## Ga2K (Imma)
DFT-r2SCAN results
calculated energy gap: 0.00 eV

## Ba2IrNbO6 (P4/mmm)
DFT-r2SCAN results
calculated energy gap: 0.37 eV

## BeHfSe3 (Cmc21)
rev-vdW-DF2 results
calculated energy gap: 0.59 eV

## GePb2S4 (P2_1)
HSE06 with spin-orbit coupling results
calculated energy gap: 2.04 eV
expt.: GePb2S4 (α, monoclinic, P21/c): band gap 2.29 eV

## AsHNiSc (P3m1)
DFT-PBE results
calculated energy gap: 0.00 eV

## AgFSrTe (P4/nmm)
G0W0 with spin-orbit coupling results
calculated energy gap: 2.44 eV

## C3N4 (P-6m2)
DFT-HSE06 results
calculated energy gap: 2.50 eV

## Au8Li (I4/mmm)
DFT-r2SCAN results
calculated energy gap: 0.00 eV

## BiHLa4O9S3 (Pm)
DFT-HSE06 results
calculated energy gap: 1.92 eV

## Ba(ClO2)2 (barium chlorite) (C2/m)
DFT-r2SCAN results
calculated energy gap: 3.26 eV

## Cd3I3P (Pm)
DFT-HSE06 results
calculated energy gap: 2.31 eV

## B2O3 (boron oxide) (Cmcm)
DFT-r2SCAN results
calculated energy gap: 6.15 eV
expt.: B2O3 (amorphous): optical gap 7.2 eV